DFT results

We ran transition-state theory on HSE06-D3(BJ)//r2SCAN+rVV10 on the reaction [C6H5N]H* + MoO2Cl2 → [C6H5N]MoO2Cl* + HCl at a full inhibitor layer of aniline (bound by aniline + OH* → C6H6N* + H2O; 4.5 per nm²), less one molecule per cell, on amorphous Al2O3 with 7.2 OH per nm² (1.11 nm² cell, gas at 10 Pa) (remark: not checked against measurements; one patch of a glass that a learned potential made; the slab has a lower form; with estimated vibrations) and found that its log10 of the net rate per site in s⁻¹ at 250 °C, ignoring competing reactions is -1.3, its log10 of the net rate per site in s⁻¹ at 400 °C, ignoring competing reactions is -1.3 and its log10 of the net rate per site in s⁻¹ at 550 °C, ignoring competing reactions is -1.3.
When the cyclo[C(CHCH2)CHCHCHCHCH] surface species on ruthenium (10-15) is calculated with rev-vdW-DF2 (remark: this method missed its lab check), the adsorption energy ΔE_ads (exothermic negative) is -3.92 eV and the formation energy (reference species: CH4(g), H2(g)) is 4.99 eV.
We ran PBEsol on rescaled r2SCAN geometries on a substrate-free layer, 0.46 nm thick, parallel to the (112) plane of titanium trialuminide (Al3Ti) (I4/mmm) (D022 structure, 2 atomic layers, 300 K, current along [11-1]) (remark: not checked against measurements; functionals differ widely on its moments) and found that its G_ball/W (ΔEF = -0.2 eV) is 2.92 G₀/nm, its G_ball/W (ΔEF = -0.1 eV) is 2.36 G₀/nm, its G_ball/W (ΔEF = +0.1 eV) is 2.86 G₀/nm and its G_ball/W (ΔEF = +0.2 eV) is 3.16 G₀/nm.
When H + ScBr3 → HBr + ScBr2 (abstraction, gas phase) is calculated with transition-state theory with Eckart tunneling on r2SCAN-D4//ωB97X-D3(BJ) (remark: not checked against measurements; in ωB97M-V at 300 °C it's limited by the products' separation, so only an upper bound; overstated, as the saddle lies below the reactants), the log10 rate constant (cm3 molecule-1 s-1, 100 °C, high-P limit) is -20.1, the log10 rate constant (cm3 molecule-1 s-1, 200 °C, high-P limit) is -17.5, the log10 rate constant (cm3 molecule-1 s-1, 300 °C, high-P limit) is -15.7 and the log10 rate constant (cm3 molecule-1 s-1, 400 °C, high-P limit) is -14.5.
When the etch step (*O)3Si(CF3) + HF(g) → (*O)2SiF(CF3) + *OH (HF breaking the Si-O back bond) on (101)-oriented α-cristobalite SiO2 with 4.9 single surface silanol groups per square nanometer (simulation box with 1.63 nm² in-plane area) is calculated with RPBE//r2SCAN+rVV10 (remark: not checked against measurements), the pre-reaction adsorption energy (negative = favorable) is -0.23 eV, the energy change on forming the product from the separated reactants is -0.09 eV and the net energy change from non-interacting reactants to product at the preferred site among those tested is -0.11 eV.
When the reaction O-H* + SiPh(OMe)3 → O-SiPh(OMe)2* + MeOH (first ligand exchange) on hydroxylated monoclinic HfO2(-111) with 2.3 terminal and 2.3 bridging OH/nm² (slab model with a 1.31 nm² lateral cell) is calculated with RPBE//r2SCAN+rVV10 (remark: r2SCAN+rVV10 missed its lab check on barriers; a higher saddle may lie on the way; the saddle covers only a later part of the step), the activation energy relative to the initial point of the path is 0.77 eV, the energy of the transition state above the separated reactants is 1.25 eV, the reverse reaction barrier relative to the adsorbed product state is 1.89 eV and the Ea,overall incl. desorption (largest energy increase from any state to a later one) is 1.25 eV.
We ran ωB97M-V//ωB97X-D3(BJ) on gaseous HfPh(OMe)3 (name: trimethoxo(phenyl)hafnium) (remark: the ion is at best metastable) and found that its proportion of Hf 5d character in the extra electron's orbital in the optimised anion structure is 44 %, its proportion of Hf 6s character in the extra electron's orbital in the optimised anion structure is 28 %, its proportion of C 2p character in the extra electron's orbital in the optimised anion structure is 6 %, its contribution from outside the free atoms' occupied shells to the extra electron's orbital in the optimised anion is 16 % and its root-mean-square radius of the excess electron's orbital at the optimized anion geometry is 2.4 Å.
When rutile TiO2 with 1 Mg for Ti and 1 O vacancy in 8 formula units (lowest arrangement found, (110) film clamped to the lattice of IrO2, space group Cm, the ideal rutile cell's axes a ≤ b) is calculated with r2SCAN+rVV10 (remark: not checked against measurements; functionals disagree on whether it's polar; for one orientation of the dopants; the cell is polar, so this may be a frozen ferroelectric's response; undoped rutile TiO2 comes out much too soft; includes local shifts around the defects), the ionic polarisation using formal charges is 30.8 μC/cm2.
We ran LAK on r2SCAN geometries on an O atom (bonded to 3 In and 1 Zn at 1.91 to 2.41 Å) in amorphous InGaZnO4 of low density (5.24 g/cm³) (defect-free, quenched sample 3) (remark: such values missed their lab check; a learned potential made the glass) and found that its ¹⁷O quadrupole coupling constant (C_Q) is 2.41 MHz.
When S incorporated on the O sublattice in monoclinic zirconium dioxide (P21/c) (3-coordinate O site, mean O–Zr bond length 2.09 Å, spin-only moments 0 μB (charge +6) and 1 μB (charge +5), charge +6 in a higher-lying local minimum) is calculated with r²SCAN (remark: it has rearranged away from the named sites; one charge is never the lowest (negative U); an unsure charge correction; one vibration describes it poorly; the host also self-traps holes; from an extrapolated curve; such barriers missed their lab check, and real ones can be far lower), the Marcus activation energy for hole capture by the defect in charge state +5 is 0.15 eV.
When the aqueous oxidation of the Ge-H bond of GeH(GeH3)2-H (a cluster model of germanium) by HO2⁻ (6 further explicit waters, etchant at 1 mol/L, one-step oxidation) is calculated with r2SCAN-D4/SMD//B3LYP-D4 (remark: this method missed its lab check; the change with temperature is unreliable; ωB97M-V's barriers for Ge and SiGe are far above those from measured etch rates), the log10 of the per-bond transition state theory rate in s⁻¹ at 80 °C in 1 M etchant is 0.4.
We ran r2SCAN + Boltzmann transport with a constant mean free path on Zr5Al3C (P63/mcm) (structure optimized with r2SCAN) (remark: this method missed its lab check; the bands' parts of the mean Hall coefficient nearly cancel, so unequal scattering could change even its sign; so anisotropic that a polycrystal's value can lie far from the mean) and found that its low-field ordinary Hall constant at 295 K for a field applied along the a direction (positive if hole-like) is -4.55 ×10⁻¹⁰ m³/C, its normal Hall coefficient at 295 K in a weak magnetic field parallel to c (negative for n-type conduction) is 14.8 ×10⁻¹⁰ m³/C and its ordinary Hall coefficient R0 in the weak-field limit at 295 K, averaged over directions (negative for electron-like carriers) is 1.91 ×10⁻¹⁰ m³/C.
When the step (edge ∥ [011]) on the (100) surface (Al termination) of nickel monoaluminide (NiAl) (Pm-3m) (unreconstructed, one layer high, from the vicinal (5 -1 1) surface with terraces 10.1 Å wide, second lowest-energy edge termination in PBEsol at midway chemical potentials, whose least coordinated atom is Al with 6 neighbours, stoichiometric, for the Al atom with 10 neighbours within 2.98 Å) is calculated with PBEsol, the displacement Δz from the ideal bulk site along the outward normal of the vicinal surface is 0.12 Å and the mean bond-length relaxation (d − d_bulk)/d_bulk is 0.9 %.
When Ir on Si's site in 4H-SiC (P63mc) (on the hexagonal site of Si, net spin 2 μB at charge -1 and 3 μB at charge -2) is calculated with HSE06, the generalized coordinate change ΔQ, charge states -1/-2 is 0.66 amu^½ Å and the maximum atomic displacement between charge states -1 and -2 is 0.06 Å.
We ran r2SCAN with HSE06 band edges on Nb on Si's site in zinc-blende GeSi (F-43m) (in the growth that favours it most, with chemical potentials relative to the elements of -1.6 eV for Nb and 0 eV for Si) (remark: not checked against measurements) and found that its energy of formation for net charge +1 with the electron chemical potential at the VBM is 4.31 eV, its energy of formation for net charge 0 with the electron chemical potential at the VBM is 4.42 eV, its energy of formation for net charge -1 with the electron chemical potential at the VBM is 4.92 eV and its defect formation enthalpy with the Fermi energy at midgap is 4.37 eV.
We ran PBEsol + Boltzmann transport with a constant mean free path on Pt5Ga3 (Cmmm) (DFT-r2SCAN optimised structure, c0 < a0 < b0) (remark: not checked against measurements; the lattice has imaginary phonons at 295 K in one or more functionals) and found that its transverse orbital magnetoresistance Δρ/ρ at Bλ = 100 T nm (averaged over three axes) is 1.1 %, its transverse orbital magnetoresistance Δρ/ρ at Bλ = 1000 T nm (averaged over three axes) is 30 %, its orbital Δρ/ρ (B ∥ I, three-axis average, Bℓ = 100 T nm) is 0.65 % and its orbital Δρ/ρ (B ∥ I, three-axis average, Bℓ = 1000 T nm) is 19 %.
When a Zn atom (bonded to 4 O; to 5 O without the defect; 2.25 Å from the defect) at an O vacancy (charge 0; the missing O was bonded to 1 In, 1 Ga and 2 Zn; nearest metals In at 1.5 Å, Zn at 2.2 Å, Zn at 2.3 Å, Ga at 2.7 Å and Zn at 3.5 Å) in a-InGaZnO (In:Ga:Zn = 1:1:2) is calculated with r²SCAN (remark: such values missed their lab check; a learned potential made the glass), the QCC C_Q for Zn-67 is -21.5 MHz and the asymmetry parameter of the nuclear quadrupole interaction is 0.18.
When N on O's site with added H near the interface of amorphous Al2O3 on bixbyite In2O3(001) (2.5 Å into the bixbyite In2O3 from interface 1) is calculated with TASK (remark: one site in one model; shallow levels aren't counted; the passivant doesn't stay bonded at the defect), the equilibrium charge state (EF at the VBM of bixbyite-phase In2O3) is 4 e and the lowest-energy charge state when the Fermi level lies at the conduction band edge of bixbyite In2O3 is 0.00 e.
When the reaction Al-O + H2O → Al-OH + H-O of one molecule with one Al-O bond in HfAl2O5 glass (at one 1.77 Å bond picked as typical, with the attacked Al bonded to 4 O, and the leaving O to 2 Al and 1 Hf at angles of 113° and 142° to the bond, at the transition state) is calculated with r2SCAN+rVV10 (remark: a learned potential made the glass; other bonds change too; the attacked bond doesn't fully break; a higher saddle may lie on the way), the Bader effective charge of the Al being attacked is 2.48 e, the QTAIM charge of the leaving O atom is -1.52 e, the q_Bader(O of the molecule) is -1.46 e and the net atomic charge of the transferred H from Bader analysis is 0.64 e.
When gaseous Hf(OSi(NH2)3)(CH3O)(MeCp)(CH3) is calculated with ωB97X-D3(BJ), the dipole moment μ is 0.82 D.
We ran RPBE + transition-state theory with r2SCAN vibrations on Al3Li (Pm-3m) (exactly stoichiometric) (remark: the same calculation in r2SCAN missed its lab check on diffusion in compounds; a lower path may exist) and found that its diffusion activation energy Q of Al for net transport, not tracer diffusion, at 300 °C is 1.52 eV, its log₁₀ of the Al diffusivity for net mass transport (not the tracer diffusivity) in cm²/s at 100 °C is -21.7, its log₁₀ of the Al diffusivity for net mass transport (not the tracer diffusivity) in cm²/s at 300 °C is -14.6 and its log₁₀ of the Al diffusivity for net mass transport (not the tracer diffusivity) in cm²/s at 400 °C is -12.6.
We ran LAK on r2SCAN geometries on an O atom (neighbours Zn at 1.95 Å (which has 5 O), Zn at 2.04 Å (5 O), In at 2.15 Å (5 O), In at 2.27 Å (5 O); 2.74 Å from the defect) at interstitial H (charge -1; as H on metal; nearest metals In at 1.8 Å, Zn at 2.2 Å, Zn at 2.5 Å, Zn at 3.2 Å and In at 3.3 Å) in a-InGaZnO (In:Ga:Zn = 5:1:6) (remark: such values missed their lab check; a learned potential made the glass; usually not the lowest form at this charge) and found that its ¹⁷O quadrupole coupling constant (C_Q) is -2.32 MHz and its asymmetry parameter of the nuclear quadrupole interaction is 0.41.
We ran r2SCAN+rVV10 on ZrCl4/Si(100)-(2×1) with NH2 and H on opposite ends of each dimer and every NH2 on the same side of the row (molecular adsorbate, areal density 0.85 nm⁻²) (remark: not checked against measurements) and found that its adsorbate binding energy Eb (more negative = stronger binding) is -1.79 eV.
We ran LAK on r2SCAN geometries on an O atom (bonded to 4 In at 2.13 to 2.29 Å) (the higher in coupling of 2 such) in a-InGaZnO (In:Ga:Zn = 4:1:1) (melt-quench model no. 4, without defects) (remark: such values missed their lab check; a learned potential made the glass) and found that its ¹⁷O quadrupole coupling constant (C_Q) is 1.08 MHz.